Within r²SCAN, HgPd4F12 (#139) is found to have a calculated band gap with SOC of 0.00 eV. Hf4ZnC3 (#194) was studied in r²SCAN, where its calculated band gap with SOC equals 0.00 eV. HfPd2Zn (I4/mmm) was studied in r²SCAN, where its calculated band gap with SOC equals 0.00 eV. Mg4NiAu2 (R-3m) was studied in r²SCAN, where its calculated band gap with SOC equals 0.00 eV. TlAuS2 (#127) was studied in r2SCAN+rVV10, where its calculated band gap with SOC equals 0.00 eV.